According to HSE06, NaMg$_2$AlS$_4$ (I-42m) (remark: doubtful) has a hole conductivity effective mass (directional harmonic mean) of 1.808 m0. At the rVV10 level, a two-dimensional crystal of CrPS$_3$Te (C2/m) (2L) (remark: doubtful) shows a hole conductivity effective mass (directional harmonic mean) of 2.440 m0. According to mBEEF, Cs$_2$GeBr$_3$Cl$_2$I (Cm) has a hole conductivity effective mass (directional harmonic mean) of 1.226 m0. According to GAM, Pb$_3$S$_2$Se (C2/c) (remark: doubtful) has a hole conductivity effective mass (directional harmonic mean) of 0.160 m0. At the r2SCAN+D3(BJ) level, Si$_3$GeS$_8$ (I-42m) (remark: doubtful) shows a hole conductivity effective mass (directional harmonic mean) of 0.918 m0 and a ν (Hill average) of 0.249. According to PBEsol, Rb$_3$HCl$_2$ (P-3m1) (remark: doubtful) has a hole conductivity effective mass (directional harmonic mean) of 6.517 m0. According to r2SCAN+rVV10+SOC, Li$_2$TeI$_6$ (R-3) has a hole conductivity effective mass (directional harmonic mean) of 1.162 m0. According to PBEsol, Tl$_2$HfBr$_2$I$_4$ (C2/m) has a hole conductivity effective mass (directional harmonic mean) of 0.848 m0. At the PBEsol level, SrPb2Zr3F18 (Immm) (remark: doubtful) shows a hole conductivity effective mass (directional harmonic mean) of 1.081 m0. At the PBEsol level, TaNO (C2/m) (remark: doubtful) shows a hole conductivity effective mass (directional harmonic mean) of 1.058 m0. According to HSE12, SrMnTeO$_6$ (P312) has a hole conductivity effective mass (directional harmonic mean) of 3.368 m0 and a max. atomic spin moment m$_s$ of 2.795 μ_B. At the r2SCAN+rVV10 level, MoGaO3 (C2/c) (remark: not the ground state; doubtful) shows a hole conductivity effective mass (directional harmonic mean) of 4.612 m0. At the BEEF-vdW level, CsKAcBiTe$_4$ (P2/m) shows a hole conductivity effective mass (directional harmonic mean) of 0.580 m0, a polycrystalline shear modulus in the Voigt-Reuss-Hill approximation of 12.62 GPa, a Young's modulus (Voigt–Reuss–Hill average) of 32.05 GPa, a frequency of the highest optical mode at Γ in the computed cell of 120.6 cm^-1, a ν (Hill average) of 0.270 and a longitudinal wave speed c$_L$ in a polycrystal of 2.754 km s⁻¹. At the LDA level, BaCa$_2$MgSnSiO$_8$ (P3) (remark: doubtful) shows a hole conductivity effective mass (directional harmonic mean) of 3.040 m0. According to r²SCAN, NaLi3Mn2Br4Cl4 (Pm) (remark: doubtful) has a hole conductivity effective mass (directional harmonic mean) of 2.281 m0. At the vdW-DF-cx level, CaTlI$_3$ (P2$_1$/m) shows a hole conductivity effective mass (directional harmonic mean) of 0.731 m0.